At the hybrid DFT (HSE06) level, a Ga-for-Te substitution in alpha-tellurium dioxide (Δμi = 0 for all elements, relative to the elemental phases) (remark: a lower state may be missing; not checked against measurements) shows a formation energy (charge -3, Fermi level at VBM) of 7.80 eV.
According to transition-state theory on rev-vdW-DF2//r2SCAN+rVV10, the reaction APTES → C9H22NO3Si* + H* (by C-H scission, with the H going to the surface's N; APTES = (3-aminopropyl)triethoxysilane) on bare TiN(100) (1.16 nm² cell, gas at 10 Pa) (remark: this method missed its lab check on sticking probabilities; crowded by its periodic images; with estimated vibrations) has a log10 of the forward rate constant from the adsorbed state (s⁻¹) at 250 °C of 2.7.
At the DFT (r2SCAN) level, diffusion of interstitial C in fcc rhodium metal (path: the lowest for long-range travel) shows a migration energy barrier of 1.63 eV.
At the r2SCAN+rVV10 level, the etch step *AlBr2 + *Br → AlBr3(g) (the Al is an adatom, and takes Br from the terrace) on Al(111) with 3.6 Br/nm² on the terrace (1.10 nm² surface cell) (remark: not checked against measurements) shows an activation energy Ea of 0.04 eV, a reverse activation energy from the adsorbed products of 0.38 eV and an overall barrier height with desorption, max(Ej − Ei) for state j after state i of 1.41 eV.
According to CCSD(T)//PBE0-D3(BJ), the gas-phase reaction Al(Me-amd)I2 → Al(CH3)I2 + CH3NCNCH3 (Me-amd: N,N'-dimethylacetamidinate) (remark: not checked against measurements) has a reaction enthalpy ΔrH at T = 298 K of 286.0 kJ mol⁻¹.
According to r2SCAN + T-matrix and Boltzmann transport, Ru on In's site in zinc-blende InP (space group F-43m) (charge +1, no free-carrier scattering, 1e20 defects/cm³) (remark: this method missed its lab check on dopants that give free carriers) has an average phonon-defect scattering rate at 0.5 THz due to the mass difference only of 0.00075 ns⁻¹, an average phonon-defect scattering rate at 1 THz due to the mass difference only of 0.017 ns⁻¹, an average phonon-defect scattering rate at 1.5 THz due to the mass difference only of 0.18 ns⁻¹, an average phonon-defect scattering rate at 2 THz due to the mass difference only of 1.5 ns⁻¹ and an average phonon-defect scattering rate at 3 THz due to the mass difference only of 2.7 ns⁻¹.
According to ωB97M-V/SMD//B3LYP-D4, Si-H bond cleavage in Si(GeH₃)₃-H (SiGe cluster model) by aqueous HF (3 added explicit waters, c(etchant) = 1 mol/L, along the associative path) (remark: this method missed its lab check) has an electronic energy of the pre-reaction complex with respect to the separated reactants of -24.2 kJ mol⁻¹, an Eel(TS1) − Eel(separated reactants) for Si–F bond formation with 2 H transfers of 31.1 kJ mol⁻¹, an E_elec rel. to isolated reactants (INT, adduct) of 29.5 kJ mol⁻¹, an electronic energy of the second transition state (Si–H bond breaking with hydrogen transfer) with respect to the isolated reactants of 53.1 kJ mol⁻¹ and an electronic energy of the exit-channel complex relative to the separated-reactant asymptote of -54.8 kJ mol⁻¹.
At the r2SCAN+rVV10 level, a free-standing (110) film of 4 cation layers cut from tetragonal (P42/nmc) Hf0.5Zr0.5O2 (indexed on a 3.6 × 3.6 × 5.2 Å cell, Hf and Zr in alternate planes, in-plane lattice relaxed, with areas as cut, bare, held to its symmetry) (remark: the same calculation in HSE06 missed its lab check; keeps its phase only while its symmetry is held; the k-mesh can miss a band edge) shows an ionization energy (IE) from the bulk VBM to the mean vacuum level of the two faces of 8.38 eV.
At the PBE0-D3(BJ)//ωB97X-D3(BJ) level, the gas-phase electron-impact dissociative ionization VOF + e⁻ → F⁺ + VO + 2e⁻ (remark: not checked against measurements) shows a thermochemical onset at 0 K of 22.90 eV.
According to a collision-limit estimate on CCSD(T)//PBE0-D3(BJ), the gas-phase reaction HfCl3(StBu) → HfCl3 + StBu (remark: not checked against measurements) has a log10 of an upper bound on the high-pressure rate constant in s⁻¹ at 200 °C of -22.8, a log10 of an upper bound on the high-pressure rate constant in s⁻¹ at 300 °C of -15.4 and a log10 of an upper bound on the high-pressure rate constant in s⁻¹ at 400 °C of -10.3.
At the harmonic transition-state theory on rev-vdW-DF2 level, the reaction Mo(PF3)2* → Mo(PF3)* + PF3* on Si-terminated tetragonal MoSi2(112) (remark: this method missed its lab check on barriers) shows a log10(kf/s⁻¹) at 200 °C of -0.6, a log10(kf/s⁻¹) at 300 °C of 1.8, a log10(kf/s⁻¹) at 400 °C of 3.6 and a log10 of the backward rate constant in site⁻¹ s⁻¹ at 300 °C and unit coverages of 13.1.
According to r2SCAN + T-matrix and Boltzmann transport, Zn on C's site in 3C-SiC (space group F-43m) (charge +4, Zn relaxed off the site, like an interstitial beside a vacancy, no free-carrier scattering, 1e20 defects/cm³) (remark: this method missed its lab check on dopants that give free carriers; the defect's scattering is probably a little low; may not be converged in the phonon mesh) has a phonon heat conductivity at a temperature of 200 K of 230 W m⁻¹ K⁻¹, a phonon heat conductivity at a temperature of 400 K of 141 W m⁻¹ K⁻¹ and a phonon heat conductivity at a temperature of 600 K of 105 W m⁻¹ K⁻¹.
According to ωB97X-D3(BJ), gaseous SiH2Cl (name: chlorosilyl radical) has a distance from central Si to ligand H of 1.484 Å, a Si–Cl interatomic distance of 2.053 Å, a Cl-Si-H bond angle (min.) of 108 degrees, a widest Cl–Si–H angle of 109 degrees and a ∠H–Si–H of 111 degrees.
According to ωB97X-D3(BJ), gaseous HfCp2Me2⁻ (doublet, anion of: bis(cyclopentadienyl)dimethylhafnium) (remark: more diffuse functions might bind the anion more; the ion is at best metastable) has a zero-point energy of 6.432 eV.
At the RPBE//rev-vdW-DF2 level, CHCHC(O)CHCHC* + O* -> CCHCHC(O)CHC* + OH* on Mo (110) (remark: not checked against measurements) shows a ΔrE for separately adsorbed species of 0.91 eV.
At the DFT (r2SCAN) level, N on O's site in a stack of monoclinic ZrO2(010) between TiN(001) electrodes with 5.5 more O per nm² (10.0 Å from the electrode's outer plane at interface 1, in the monoclinic ZrO2, at a site bonded to 3 Zr, 9.2×10¹³ per cm²) (remark: one site in one model; not checked against measurements) shows an E_form (EF = electrode Fermi level, μ referenced to molecular N₂ and O₂) of 4.16 eV.
According to ωB97M-V/C-PCM//B3LYP-D4, the aqueous cleavage of the Si-O bond of SiF2-O in the ring SiF2O(SiH2O)3 (a cluster model of SiO2) by acid hydrolysis with H3O⁺ (3 added explicit waters, c(etchant) = 1 mol/L, along the associative path) (remark: this method missed its lab check; probably too high, as the hydronium must stay beside the bond) has a Δ‡G at 25 °C (greatest increase from the reactants or any preceding local minimum) of 105.5 kJ mol⁻¹ and a log10 of the Eyring rate constant per bond (s⁻¹) at 25 °C and 1 M etchant of -5.7.
At the PBE0-D3(BJ)/SMD//B3LYP-D4 level, H₃O⁺-mediated hydrolysis of the Si–O bond of Si(CH₃)₃-OSi(CH₃)₃ in water (explicit solvation by 3 extra waters, 1 molar etchant, direct channel, not via an adduct) (remark: this method missed its lab check; a structure keeps a stray imaginary mode; probably too high, as the hydronium must stay beside the bond) shows a Gibbs energy of the transition state relative to the separated reactants (Si-O forms and Si-O breaks, 25 °C) of 91.6 kJ/mol.
According to LAK on r2SCAN geometries, an O atom (bonded to 2 In and 1 Ga; 2.93 Å from the defect) at an O vacancy holding one H (charge -1; as H on metal; the missing O was bonded to 1 In and 2 Ga; nearest metals Ga at 1.9 Å, Ga at 2.0 Å, In at 2.2 Å, In at 3.1 Å and Ga at 3.2 Å) in amorphous In-Ga oxide (In:Ga = 1:1) (remark: such values missed their lab check; a learned potential made the glass; it may ionize in a larger cell; metals trap two of the electrons, and in HSE06 such forms are almost never as stable as charge +1; the sign means little, as η is near 1) has an oxygen-17 quadrupolar coupling C_Q of -5.43 MHz.
According to RPBE//r2SCAN+rVV10, the reaction SiH2Cl2(g) → SiH2Cl* + Cl* (dissociative adsorption; SiH2Cl goes to the Ge atom and Cl to the Si atom) at the two atoms of one dimer (bare Si and bare Ge) on Si₀.₅Ge₀.₅(001)-(2×1) with H background coverage around the reaction site, fully strained to Si (−2.0%) (2.36 nm² surface cell) (remark: not checked against measurements; one random arrangement of the alloy) has a reactant adsorption energy (negative if bound) of 0.12 eV and an energy of reaction, from isolated reactants to product of -1.21 eV.
According to HSE06 ΔSCF on r2SCAN geometries, a Ga atom (with a share of the trapped electrons; neighbours O at 1.84, 1.88 and 1.96 Å; nearest metal Zn at 2.66 Å; 1.52 Å from the defect) at an O vacancy (charge 0; the missing O was bonded to 1 In, 1 Ga and 2 Zn; nearest metals Ga at 1.5 Å, Zn at 1.7 Å, In at 2.3 Å, Zn at 2.6 Å and Zn at 3.3 Å) in amorphous-phase InGaZnO₄ (remark: not checked against measurements; a learned potential made the glass) has a Ga 2p BE shift vs. mean Ga BE of the defect-free film of -0.77 eV.
According to r2SCAN+rVV10, the etch step (*Si)GeH3 + HF(g) → *SiH + GeH3F(g) (HF breaking the last Ge-Si back bond) on Si(111), with one H on each top Si atom (1.15 nm² cell) has a difference in zero-point energy between the transition state and the adsorbed state (TS minus adsorbed) of -0.11 eV, a zero-point energy correction to the transition-state energy, relative to the separated reactants of -0.07 eV, a ΔZPE of adsorption before reaction of 0.04 eV and a ZPVE correction to ΔE_rxn (separated products relative to separated reactants) of 0.01 eV.
At the DFT (r2SCAN) level, an O atom (bonded to 1 Ga and 3 Zn; 2.90 Å from the defect) at interstitial H (charge +1; as a hydroxyl; nearest metals Zn at 2.4 Å, Ga at 2.4 Å, Ga at 2.5 Å, Ga at 2.5 Å and Zn at 2.6 Å) in amorphous multicomponent oxide with In, Ga and Zn cations in a mole ratio of 1:3:6 (remark: such values missed their lab check; a learned potential made the glass; includes a lasting rearrangement of the glass) shows an oxygen-17 quadrupolar coupling C_Q of 1.81 MHz and an electric field gradient asymmetry parameter of 0.46.
At the B2GP-PLYP-D3(BJ)//ωB97X-D3(BJ) level, the gas-phase dissociative electron attachment e⁻ + SiCl3(OSiMe3) → SiCl3 + OSiMe3⁻ (remark: not checked against measurements) shows a thermochemical onset at 0 K of 2.98 eV.
According to r2SCAN+rVV10, an N atom (in ClH4HfN2; bonded to 2 H and Hf; one of 2 alike) of the adsorbed product of the step N-HfCl2(NH2)* + NH3 → N-HfCl(NH2)2* + HCl (earlier: HfCl4 binds at N-H and loses Cl as HCl, then NH3 replaces the grafted group's Cl with NH2, releasing HCl) on Si₃N₄(0001) (β phase, NH₂: 6.0 nm⁻², NH: 6.0 nm⁻²) (coverage 0.67 × 10¹⁴ cm⁻²) (remark: the product may have lower forms) has a bond length d(N-H) of 1.01 Å, a bond length d(N-Hf) of 2.08 Å and a vertical position with respect to the top non-H surface atom prior to adsorption of 1.9 Å.
At the r2SCAN+rVV10 level, one HCl molecule in SiO₂ in a low-density amorphous state (in the ring of 9 Si and 9 O forming one cell's limiting constriction, whose centre lies 2.72 Å from the nearest atom of the undistorted network, shortest contact 2.71 Å for H···O) (remark: the glass is a bond-switching model; the top is approximate, as no saddle converged) shows a jump distance of 5.3 Å, a largest net host-atom displacement for the hop across the barrier of 0.1 Å, an activation energy for that single hop out of the shallower well (coarser computational settings) of 0.19 eV and a ΔE‡ for that one hop from the deeper to the shallower site (coarser settings) of 0.20 eV.
According to LC-ωPBE-D3(BJ)/SMD//B3LYP-D4, the aqueous cleavage of the Si-O bond of Si(CH(CH3)2)(OH)2-OSiH3 (a cluster model of a low-k film or a silane's monolayer) by HF with H3O⁺ (3 additional explicit water molecules, 1 M preassociated etchant, associative pathway) (remark: this method missed its lab check) has a Gibbs free energy change for forming the third intermediate (adduct) from the isolated reactants at 25 °C of 50.1 kJ mol⁻¹ and a ΔG(separated reactants → product complex) at 25 °C of 15.9 kJ mol⁻¹.
According to HSE06 on r2SCAN geometries, an O atom (bonded to 2 In and 2 Ga at 2.03 to 2.12 Å) in In-Ga-O in the amorphous phase (In:Ga at. ratio 1:2) (quenched sample no. 2, free of defects) (remark: such values missed their lab check; a learned potential made the glass) has an oxygen-17 quadrupolar coupling C_Q of -2.47 MHz.
At the optB88-vdW//rev-vdW-DF2 level, the H-elimination step cyclo[C(CHCH₂)CHCHCHCH]* → cyclo[C(CHCH)CHCHCHCH]* + H* on an Co(0001) slab (remark: the same calculation in rev-vdW-DF2 missed its lab check) shows a forward barrier Ea,fwd, referenced to the adsorbed reactant of 0.60 eV.
According to ωB97X-D3(BJ), gaseous C2F5 (name: pentafluoroethyl radical) has a min. signed Hirshfeld charge on one F atom of -0.07 e, a highest Hirshfeld charge on any F atom of -0.05 e, a min. signed Hirshfeld charge on one C atom of 0.10 e, a highest Hirshfeld charge on any C atom of 0.20 e, a lowest Hirshfeld spin population on a single F atom of 0.00 and a maximum Hirshfeld spin population on a single F atom of 0.11.
At the r2SCAN+SOC + Boltzmann transport with a constant mean free path level, YNiB4 (space group I4/mmm) (r2SCAN structure) (remark: the same calculation in r2SCAN missed its lab check) shows an apparent carrier conc. n_Hall at 295 K (from magnitude of avg. RH) of 1.55 ×10²² cm⁻³ and a μH/λ at 295 K (mean free path λ in nm) of 1.77 cm² V⁻¹ s⁻¹.
At the hybrid DFT (HSE06) level, Mo on Al's site in zinc-blende AlAs (space group F-43m) (charge +1, 2 unpaired electrons) shows a Mo–As distance to the 4 nearest As neighbors of 2.48 Å and a harmonic molybdenum–arsenic stretch constant for the 4 closest arsenic atoms of 8.4 eV/Å².